* ZrTi3O8 (C222), uniaxial strain ∥ [010]: +1.5%, transverse dimensions constant: GFN1-xTB (tight binding) (remark: doubtful) mh* (harmonic average over directions) 3.807 m_e
* GeSi3 (Pmn2_1), (001) biaxial strain, ε∥ = +1.5%, ε⊥ = 0: GFN1-xTB (tight binding) mh* (harmonic average over directions) 0.255 m_e, E_strained − E_unstrained 5.508 meV atom⁻¹, ⟨σ∥⟩ (tension positive) 2.487 GPa
* AuCl (P4_2/ncm): vdW-DF-C09 mh* (harmonic average over directions) 0.802 m_e
* GeBiSb3Te7 (P3m1): GLLB-SC mh* (harmonic average over directions) 0.050 m_e
* cubic CaZrO3, cell parameters taken from SrZrO3: r²SCAN (remark: doubtful) mh* (harmonic average over directions) 1.315 m_e
* rock-salt SrSe (Fm-3m), +2.4% [001] uniaxial strain: revPBE mh* (harmonic average over directions) 0.437 m_e
* HfGe2Si3N8 (Pm): PBE (remark: doubtful) mh* (harmonic average over directions) 1.415 m_e
* As2SeTe2 (R-3m): PBE+D3 (remark: doubtful: the gap is so narrow that the bands may be inverted) mh* (harmonic average over directions) 0.093 m_e
* Al5P3As2 (R3m), (0001) biaxial strain, ε = +1.5%: PBEsol mh* (harmonic average over directions) 0.293 m_e, E_strained − E_unstrained 5.035 meV atom⁻¹, ⟨σ∥⟩ (tension positive) 2.514 GPa
* MgZn6O7 (R3m), (0001) biaxial strain, ε = +1%: PBEsol mh* (harmonic average over directions) 0.505 m_e, E_strained − E_unstrained 1.673 meV atom⁻¹, ⟨σ∥⟩ (tension positive) 2.441 GPa
* InAl2As2Sb (Imm2), -2% [001] uniaxial strain: r²SCAN mh* (harmonic average over directions) 0.183 m_e, E_strained − E_unstrained 1.977 meV atom⁻¹, tension-positive uniaxial stress -1.153 GPa
* K2BaGeO4 (I-4), at 6 GPa: PBEsol mh* (harmonic average over directions) 2.076 m_e